{"compound": "clean (100) surface of TiN", "system": "inhibitor layer of 1,2-ethanedithiol (bound by ethanedithiol → C2H5S2* + ½ H2), surface cell area 1.78 nm², 0.6 molecules nm⁻²", "method": "r2SCAN+rVV10", "work function [eV]": 3.12}
{"compound": "Si-terminated Mo3Si(110) with an adlayer of NO", "system": "surface cell area 1.35 nm²", "method": "rev-vdW-DF2", "remark": "at best metastable in rev-vdW-DF2; a forced packing, past saturation; lies above a mixture of thinner and denser layers in rev-vdW-DF2; a structure isn't fully relaxed", "work function (14.8 per nm²) [eV]": 5.98, "mean Bader charge per adsorbate (14.8 per nm²) [e]": -0.73}
{"compound": "NiSi", "space_group": "Pnma, #62", "system": "free-standing 0.74 nm diameter [001] nanowire, 20 atoms/cell, cell formula Ni10Si10", "method": "RPBE on rescaled r2SCAN geometries", "remark": "this method missed its lab check on elements' work functions; partly reconstructed from the ideal cut", "work function [eV]": 4.50}
{"compound": "adsorbed CH3 on the Ni-terminated (100) surface of δ-Ni2Si (axis setting b < a < c)", "system": "surface cell area 1.05 nm²", "method": "rev-vdW-DF2", "remark": "the surface itself rearranges", "work function (11.5 per nm²) [eV]": 4.39, "mean Bader charge per adsorbate (11.5 per nm²) [e]": -0.39}
{"compound": "CN-covered Ir(211)", "system": "surface cell area 1.09 nm²", "method": "rev-vdW-DF2", "work function (0.9 per nm²) [eV]": 5.59, "mean Bader charge per adsorbate (0.9 per nm²) [e]": -0.78, "work function (2.7 per nm²) [eV]": 5.99, "mean Bader charge per adsorbate (2.7 per nm²) [e]": -0.69, "work function (4.6 per nm²) [eV]": 6.66, "mean Bader charge per adsorbate (4.6 per nm²) [e]": -0.55}
{"compound": "N(CH3)2-covered Mo(110)", "system": "surface cell area 1.12 nm²", "method": "rev-vdW-DF2", "work function (0.9 per nm²) [eV]": 4.25, "mean Bader charge per adsorbate (0.9 per nm²) [e]": -0.52, "work function (1.8 per nm²) [eV]": 3.81, "mean Bader charge per adsorbate (1.8 per nm²) [e]": -0.54, "work function (2.7 per nm²) [eV]": 3.48, "mean Bader charge per adsorbate (2.7 per nm²) [e]": -0.56}
{"compound": "CoSi2", "space_group": "Fm-3m, #225", "system": "free-standing 1.13 nm thick (110) film, thickness of 6 atomic planes", "method": "DFT-r2SCAN", "remark": "this method missed its lab check on elements' work functions", "work function [eV]": 4.96}
{"compound": "Re adatom on free-standing graphene with a divacancy", "system": "initial adsorption site, periodic layer of 70 atoms per supercell", "method": "r2SCAN+rVV10", "work function (on the atom's side) [eV]": 4.14}
{"compound": "CH3CH(CH2)CH3/γ-TiAl(110) (Al-terminated)", "system": "surface cell area 1.37 nm²", "method": "rev-vdW-DF2", "remark": "the surface itself rearranges; at best metastable in rev-vdW-DF2", "work function (5.8 per nm²) [eV]": 4.22, "mean Bader charge per adsorbate (5.8 per nm²) [e]": -0.70}
{"compound": "F-adatom-covered C49-TiSi2(021) (Si-terminated, axes a < c < b)", "system": "surface cell area 1.36 nm²", "method": "rev-vdW-DF2", "remark": "the surface itself rearranges", "work function (9.6 per nm²) [eV]": 5.92, "mean Bader charge per adsorbate (9.6 per nm²) [e]": -0.85, "work function (11.1 per nm²) [eV]": 5.81, "mean Bader charge per adsorbate (11.1 per nm²) [e]": -0.85}
{"compound": "pseudomorphic tantalum on a bare ZrN (100) surface", "system": "2 ML coverage", "method": "r2SCAN+rVV10", "work function [eV]": 3.98, "shortest distance from the first layer to substrate N [Å]": 2.19, "Bader charge per atom of the first layer [e]": 0.13, "magnitude of the top layer's Hirshfeld spin moment per atom [μB]": 0.00, "top layer's d-band centre relative to the Fermi level [eV]": 1.04}
{"compound": "CoSi", "space_group": "P213, #198", "system": "free-standing 1.1 nm thick (100) film, 20 atomic layers thick, Co/Si termination on both sides, each cut 0.87 Å above the adjacent Co/Si layer, ordered F adsorption on the top side at a coverage of 5.2 atoms/nm²", "method": "RPBE on rescaled r2SCAN geometries", "remark": "this method missed its lab check on elements' work functions", "work function (mean of the top and bottom faces) [eV]": 5.16}
{"compound": "adlayer of MoCp on Si-terminated tetragonal MoSi2(112)", "system": "surface cell area 1.24 nm²", "method": "rev-vdW-DF2", "remark": "a forced packing, past saturation", "work function (4.8 per nm²) [eV]": 4.35, "mean Bader charge per adsorbate (4.8 per nm²) [e]": 0.06}
{"compound": "surface-bound AlCl on the mixed Al/Ni-terminated (110) plane of NiAl", "system": "surface cell area 0.94 nm²", "method": "rev-vdW-DF2", "work function (1.1 per nm²) [eV]": 5.18, "mean Bader charge per adsorbate (1.1 per nm²) [e]": 0.67, "work function (6.4 per nm²) [eV]": 4.52, "mean Bader charge per adsorbate (6.4 per nm²) [e]": 0.70, "work function (7.5 per nm²) [eV]": 4.72, "mean Bader charge per adsorbate (7.5 per nm²) [e]": 0.73}
{"compound": "W", "space_group": "Im-3m, #229", "system": "free-standing 0.9 nm thick (110) film, thickness of 4 atomic planes", "method": "RPBE on rescaled r2SCAN geometries", "remark": "this method missed its lab check on elements' work functions", "work function [eV]": 4.68}
{"compound": "coherently strained Hf film on a MoS2 monolayer", "system": "3 ML coverage", "method": "r2SCAN+rVV10", "work function [eV]": 4.44, "shortest distance from the first layer to substrate S [Å]": 2.53, "magnitude of the top layer's Hirshfeld spin moment per atom [μB]": 0.70, "top layer's d-band centre relative to the Fermi level [eV]": 1.77}
{"compound": "an adlayer of CH3 on Si-terminated MnP-type RhSi(011) (axes b < a < c)", "system": "1.58 nm² cell", "method": "rev-vdW-DF2", "remark": "the surface itself rearranges; at best metastable in rev-vdW-DF2; a forced packing, past saturation", "work function (12.6 per nm²) [eV]": 4.08, "mean Bader charge per adsorbate (12.6 per nm²) [e]": -0.44}
{"compound": "adlayer of Me-amd on Al-terminated θ-CuAl2(001)", "system": "1.46 nm² cell, Me-amd: N,N'-dimethylacetamidinate", "method": "rev-vdW-DF2", "work function (2.7 per nm²) [eV]": 2.07, "mean Bader charge per adsorbate (2.7 per nm²) [e]": -1.00, "work function (3.4 per nm²) [eV]": 1.83, "mean Bader charge per adsorbate (3.4 per nm²) [e]": -1.01}
{"compound": "pseudomorphic Co on monolayer h-BN", "system": "1 ML", "method": "r2SCAN+rVV10", "work function [eV]": 4.65, "shortest distance from the first layer to substrate N [Å]": 3.11, "Bader charge per atom of the first layer [e]": 0.01, "magnitude of the top layer's Hirshfeld spin moment per atom [μB]": 1.95, "top layer's d-band centre relative to the Fermi level [eV]": -1.48}
{"compound": "single Cu adatom on suspended graphene with a tetravacancy made by removing one C atom and its three neighbours, each of its 6 edge atoms terminated by one H", "system": "initial adsorption site, periodic layer of 74 atoms per supercell", "method": "r2SCAN+rVV10", "work function (on the atom's side) [eV]": 4.02}
{"compound": "pseudomorphic Fe on Rh(111)", "system": "1 monolayer", "method": "r2SCAN+rVV10", "remark": "the slab's magnetism may be an artefact", "work function [eV]": 4.70, "shortest distance from the first layer to substrate Rh [Å]": 2.57, "Bader charge per atom of the first layer [e]": 0.25, "magnitude of the top layer's Hirshfeld spin moment per atom [μB]": 3.12, "top layer's d-band centre relative to the Fermi level [eV]": -1.31}
{"compound": "Hf(0001) substrate with a pseudomorphic Pd coating", "system": "2 ML coverage", "method": "r2SCAN+rVV10", "remark": "the slab's magnetism may be an artefact", "work function [eV]": 5.05, "shortest distance from the first layer to substrate Hf [Å]": 2.66, "magnitude of the top layer's Hirshfeld spin moment per atom [μB]": 0.00, "top layer's d-band centre relative to the Fermi level [eV]": -1.19}
{"compound": "free-standing graphene with a divacancy whose 4 rim atoms are replaced by N and O in turn", "system": "70 atoms per periodic cell of the layer", "method": "r2SCAN+rVV10", "work function [eV]": 4.34}
{"compound": "initially bare Ru(10-10), after adsorbing 1.1 O per nm²", "system": "0.92 nm² cell", "method": "r2SCAN+rVV10", "remark": "its electronic state is in doubt; r2SCAN+rVV10's magnetism here may be an artefact; this method missed its lab check on level shifts", "work function [eV]": 4.99, "change in work function from the unmodified surface [eV]": 0.13}